Within GGA-PBE, Al$_4$P$_3$As (space group Amm2) (+2% (001) biaxial strain, out-of-plane dimension fixed) (remark: doubtful) is found to have a mean electron mass of 0.31 m_e. Pb2SSe (space group Pmmn) was studied in GGA-PBEsol (remark: doubtful), where its mean electron mass equals 0.12 m_e. Within PBE+D3(BJ), Al$_8$Te$_3$Se$_3$S$_2$ (space group Pm) is found to have a mean electron mass of 0.56 m_e. SnZnHgS$_4$ (space group I-4) was studied in PBE+D3, where its mean electron mass equals 0.21 m_e.